We ran DD-PBE0 on HSE06 geometries on a defect pair of a Si dopant on a Hf site and a W dopant on a Hf site in baddeleyite-type hafnia (charge -2, spin 1, about C1 symmetry, nucleus: O with 3 Hf at 2.07 to 2.12 Å, 3.84 Å from the atom with the most spin) (remark: may be spin-contaminated) and found that its isotropic ¹⁷O hyperfine coupling a is 22.9 MHz, its axial ¹⁷O hyperfine coupling b (A∥ = a + 2b) is 2.49 MHz, its quadrupole coupling eQVzz/h of ¹⁷O is 0.91 MHz and its net spin on the atom (in its Voronoi cell) is -0.052 electrons. We ran PBEsol on the band of the Hf-N stretch of N bonded to two C and Hf (mixed with the skeletal bend at N bonded to two C and Hf; the lower in wavenumber of 2 such; one mode per cell) at the reacting site before the step O-Hf(C5H5)(NMe2)2* → O-HfH(C5H5)(NMe2)* + MeN=CH2 (earlier: HfCp(NMe2)3 binds at O-H and loses NMe2 as HNMe2) on α-cristobalite SiO2(101) with 4.9 single silanols per nm² (1.6 nm² cell) (remark: not checked against measurements) and found that its infrared intensity (per cell, field normal to the surface) is 0.4 km/mol. When the reaction I(g) → I(surface) on I adsorbed on clean Ru(0001), coverage 1.3 nm⁻² (in-plane supercell area: 0.76 nm2) is calculated with rev-vdW-DF2//r2SCAN+rVV10 (remark: r2SCAN+rVV10 missed its lab check), the mean reaction energy (from zero up to this coverage) is -3.59 eV. We ran DD-r2SCAN + one-dimensional multiphonon theory with HSE06 coupling on Au on Si's site next to Ga on Si's site in diamond cubic Si [Fd-3m] (net spin 1 μB at charge +1 and 2 μB at charge 0) (remark: the spin is unsure; from an extrapolated curve; such values missed their lab check badly, and real capture can be far faster) and found that its direct multiphonon capture cross-section at 300 K (hole capture at charge 0) is 4.5e-15 cm².